Calculated properties

At the r2SCAN meta-GGA level, NbPd14V (space group P4/mmm) shows a states at the Fermi level of 0.92 per eV per atom.
At the r2SCAN meta-GGA level, Na6Po2O (space group P-3m1) shows a nearest neighbours (Na–O) of 2.28 Å and a nearest neighbours (Na–Po) of 3.35 Å.